Calculated properties

Ca2Pd6Al [Fm-3m] | DFT-r2SCAN | bulk modulus 106 GPa
monoclinic Po₂Te₃ [C2/m, no. 12] | r²SCAN+rVV10 | bulk modulus 48 GPa
orthorhombic CoNi₂Si₆ [Cmcm, no. 63] | DFT-PBEsol | bulk modulus 175 GPa
cubic LiBa₂Bi [Fm-3m, no. 225] | r²SCAN+rVV10 | bulk modulus 22 GPa
Na5Li2Te2 [P4/nmm] | DFT-r2SCAN | bulk modulus 14 GPa
monoclinic Ag₂Ni₃Mn₃FePt(AsO₄)₂(PO₄)₄ [C2, no. 5] | r²SCAN+U | bulk modulus 125 GPa
LiW2O4Br5 [P-1] | r²SCAN+rVV10 | bulk modulus 20 GPa
trigonal YAgS₂ [P-3m1, no. 164] | r²SCAN+rVV10 | bulk modulus 72 GPa